With GGA-PBEsol, we obtain for Ba2V2O7 [C2/m] a hole eff. mass (directional harmonic avg.) of 2.725 mₑ and a maximum zone-centre phonon frequency ω_max of the modelled cell of 896.2 cm-1.

With GGA-PBEsol, we obtain for SbInO3 [Pnma] a hole eff. mass (directional harmonic avg.) of 1.735 mₑ, a Voigt–Reuss–Hill shear modulus of 55.14 GPa, an E_VRH of 144.1 GPa, a maximum zone-centre phonon frequency ω_max of the modelled cell of 574.4 cm-1, a Poisson's ratio from the Hill-averaged bulk and shear moduli of 0.307 and a polycrystalline longitudinal sound velocity of 5.279 km/s.

With GGA-PBEsol, we obtain for ordered KGa0.5In0.5O2 [P2/m] (remark: doubtful) a hole eff. mass (directional harmonic avg.) of 1.339 mₑ.

With LAK, we obtain for CsZnP [P-6m2] a hole eff. mass (directional harmonic avg.) of 0.285 mₑ.

Calculations on LiLuSeTe [P3m1] with r2SCAN+rVV10 yield a hole eff. mass (directional harmonic avg.) of 0.349 mₑ.

With BLYP, we obtain for CsTlIn2Cl4 [P2/m] (remark: doubtful) a hole eff. mass (directional harmonic avg.) of 1.644 mₑ.

With r2SCAN+D4, we obtain for Sr2LiO2Br [R-3m] (remark: doubtful) a hole eff. mass (directional harmonic avg.) of 3.632 mₑ.

With GGA-PBEsol, we obtain for SrSc2Se4 [Fd-3m] (remark: doubtful) a hole eff. mass (directional harmonic avg.) of 1.017 mₑ.

With TASK, we obtain for Zn2SCl2 [P-3m1] (remark: doubtful) a hole eff. mass (directional harmonic avg.) of 0.638 mₑ.

With GGA-PBEsol, we obtain for Sr4As2HBr [R-3m] a hole eff. mass (directional harmonic avg.) of 0.741 mₑ, a Voigt–Reuss–Hill shear modulus of 16.24 GPa, an E_VRH of 40.44 GPa, a single-crystal elastic constant C11 of 59.39 GPa and a single-crystal elastic constant C12 of 22.81 GPa.

Calculations on ordered CdBe2S1.5Se1.5 [P3m1] with vdW-DF3-opt2 yield a hole eff. mass (directional harmonic avg.) of 0.637 mₑ.

With LDA, we obtain for MgSc2HfO6 [R3] (remark: doubtful) a hole eff. mass (directional harmonic avg.) of 2.532 mₑ.

Calculations on ordered Ba2Zn0.5Cd0.5As2 [Cm] with GGA-PBEsol yield a hole eff. mass (directional harmonic avg.) of 0.237 mₑ, a Voigt–Reuss–Hill shear modulus of 21.82 GPa, an E_VRH of 55.29 GPa, a Poisson's ratio from the Hill-averaged bulk and shear moduli of 0.267 and a polycrystalline longitudinal sound velocity of 3.510 km/s.

With GAM, we obtain for Mg2Cd4SeTe5 [P3m1] a hole eff. mass (directional harmonic avg.) of 0.226 mₑ, a Voigt–Reuss–Hill shear modulus of 13.25 GPa, an E_VRH of 34.77 GPa, a single-crystal elastic constant C11 of 51.51 GPa and a single-crystal elastic constant C12 of 21.99 GPa.

With r²SCAN, we obtain for ZnInAsS [R3m] a hole eff. mass (directional harmonic avg.) of 0.153 mₑ.

Calculations on K3RbSeTe [R3m] with LDA (remark: doubtful) yield a hole eff. mass (directional harmonic avg.) of 3.765 mₑ.

With r²SCAN, we obtain for CsIrS2 [R3m] a hole eff. mass (directional harmonic avg.) of 0.935 mₑ.

Calculations on In3AlGa3SbAs6 [Cm] with HSE yield a hole eff. mass (directional harmonic avg.) of 0.122 mₑ and an E_mix (ref. In3Ga4SbAs6 and In3Al4SbAs6, both Cm) of -0.631 meV/atom.

With GGA-PBEsol, we obtain for RbBrCl2 [R-3m] a hole eff. mass (directional harmonic avg.) of 1.792 mₑ, a Voigt–Reuss–Hill shear modulus of 6.13 GPa, an E_VRH of 15.96 GPa, a single-crystal elastic constant C11 of 22.21 GPa and a single-crystal elastic constant C12 of 10.91 GPa.

With r²SCAN, we obtain for AgAlGeSe3S [P1] (remark: doubtful) a hole eff. mass (directional harmonic avg.) of 1.197 mₑ.

Calculations on Cs2TiIBr4Cl [I4mm] with GGA-PBEsol yield a hole eff. mass (directional harmonic avg.) of 0.761 mₑ, a Voigt–Reuss–Hill shear modulus of 5.87 GPa, an E_VRH of 14.90 GPa, a maximum zone-centre phonon frequency ω_max of the modelled cell of 317.6 cm-1, an E_mix (ref. Cs2TiBr4Cl2 and Cs2TiI2Br4, both I4/mmm) of 3.083 meV/atom and a Poisson's ratio from the Hill-averaged bulk and shear moduli of 0.269.

With r2SCAN+D3(BJ), we obtain for Ag2HfBr2Cl4 [C2/m] (remark: doubtful) a hole eff. mass (directional harmonic avg.) of 1.559 mₑ.

Calculations on ordered KAuSe0.5S0.5 [Pmc2_1] with TASK yield a hole eff. mass (directional harmonic avg.) of 2.132 mₑ.

With r²SCAN, we obtain for BaSrCaWO6 [I-4] (remark: doubtful) a hole eff. mass (directional harmonic avg.) of 3.669 mₑ.